Q: What does DFT (r2SCAN) give for tetragonal NaIrSi (P4/nmm)?
A: The net magnetization is 0.00 μ_B/atom.

Task: estimate the DFT (r2SCAN) result for perovskite YGaO3 (Pnma).
Answer: net magnetization 0.00 μ_B/atom

Q: What does DFT (r2SCAN) give for triclinic Bi5Ir3Mo12O48 (P1)?
A: The net magnetization is 0.00 μ_B/atom.

Q: What does r²SCAN+U+rVV10 give for Tl23Cu7AuTcBr48 (P-1) (remark: the magnetic order is undecided)?
A: The net magnetization is 0.03 μ_B/atom.

Q: What does DFT (r2SCAN) give for monoclinic K3HgInTeS3 (P2_1/c)?
A: The net magnetization is 0.00 μ_B/atom.

Task: estimate the DFT (r2SCAN) result for cubic Mg4Rh7As6 (Im-3m).
Answer: net magnetization 0.00 μ_B/atom

Q: What does DFT-PBEsol give for hexagonal K2Sc6Te9 (P-62m)?
A: The net magnetization is 0.00 μ_B/atom.

Task: estimate the DFT-PBEsol result for tetragonal ordered In0.25Ga0.75Te (I422).
Answer: net magnetization 0.00 μ_B/atom

Q: What does r²SCAN+rVV10 give for cubic Hg3BeTe4 (P-43m)?
A: The net magnetization is 0.00 μ_B/atom.

Task: estimate the r²SCAN+rVV10 result for monoclinic Li3B8N8 (C2/m).
Answer: net magnetization 0.00 μ_B/atom

Q: What does DFT (r2SCAN) give for tetragonal TiW2Sn (P4/nmm)?
A: The net magnetization is 0.00 μ_B/atom.

Task: estimate the DFT (r2SCAN) result for CoRhGe2 (Pmn21).
Answer: net magnetization 0.00 μ_B/atom

Q: What does hybrid DFT (HSE06) give for rhombohedral B17N15 (R3m)?
A: The net magnetization is 0.00 μ_B/atom.

Task: estimate the DFT (r2SCAN) result for rhombohedral LiPt (R-3m).
Answer: net magnetization 0.00 μ_B/atom

Task: estimate the DFT (r2SCAN) result for tetragonal SrZnPF (P4/nmm).
Answer: net magnetization 0.00 μ_B/atom

Task: estimate the r²SCAN+rVV10 result for trigonal InPa2O6 (P-3m1).
Answer: net magnetization 0.00 μ_B/atom

Q: What does DFT (r2SCAN) give for triclinic Mg2Hf5O12 (P-1)?
A: The net magnetization is 0.00 μ_B/atom.

Task: estimate the DFT (r2SCAN) result for orthorhombic Zr2Se (Pnnm).
Answer: net magnetization 0.00 μ_B/atom

Task: estimate the DFT (r2SCAN) result for hexagonal MnHf2N4 (P6_3/mmc) (remark: the magnetic order is undecided).
Answer: net magnetization 0.43 μ_B/atom

Task: estimate the DFT (r2SCAN) result for Ta2V3Si (P63/mmc).
Answer: net magnetization 0.00 μ_B/atom

Task: estimate the r²SCANh result for monoclinic CuZn23Mo7TcN32 (Cm).
Answer: net magnetization 0.00 μ_B/atom

Q: What does r²SCAN+rVV10 give for orthorhombic NH4InSeS (I2_12_12_1)?
A: The net magnetization is 0.00 μ_B/atom.

Q: What does DFT (r2SCAN) give for tetragonal Ba2Gd2Co6B6Br (P4/nmm) (remark: the magnetic order is undecided)?
A: The net magnetization is 0.00 μ_B/atom.

Task: estimate the r²SCANh result for Bi12In19IrO48 (R-3).
Answer: net magnetization 0.00 μ_B/atom

Q: What does DFT (r2SCAN) give for rhombohedral NaTi2W2N5 (R-3m)?
A: The net magnetization is 0.00 μ_B/atom.

Q: What does r²SCAN+U+rVV10 give for trigonal Na2Mo3F20 (P-3)?
A: The net magnetization is 0.00 μ_B/atom.

Task: estimate the hybrid DFT (HSE06) result for orthorhombic lithium perrhenate (LiReO4) (Cmcm).
Answer: net magnetization 0.00 μ_B/atom

Task: estimate the DFT (r2SCAN) result for monoclinic Lu14RhHfW8O48 (P2) (remark: the magnetic order is undecided).
Answer: net magnetization 0.04 μ_B/atom

Q: What does DFT (r2SCAN) give for monoclinic Nb6C5?
A: The net magnetization is 0.00 μ_B/atom.

Task: estimate the r²SCAN+rVV10 result for hexagonal Sr3Ag2S4 (P6_3mc).
Answer: net magnetization 0.00 μ_B/atom

Task: estimate the DFT (r2SCAN) result for trigonal Ni3Pt13Cu2 (P31m).
Answer: net magnetization 0.23 μ_B/atom

Task: estimate the DFT (r2SCAN) result for monoclinic Mg3Zn5Pt4O16 (Cm).
Answer: net magnetization 0.00 μ_B/atom